Calculated properties

| Formula | Symmetry | Functional | Theoretical isolated monolayer bandgap [eV] |
|---|---|---|---|
| LiZrNF2 | R3m | rev-vdW-DF2 | 3.40 |
| Sc₂OCl | P-3m1, trigonal | r2SCAN+rVV10 | 0.00 |
| BeHCl | P2₁/c, monoclinic | r2SCAN+rVV10 | 6.19 |
| HfMoO₄(TeO₃) | P3, trigonal | r2SCAN+D4 | 4.58 |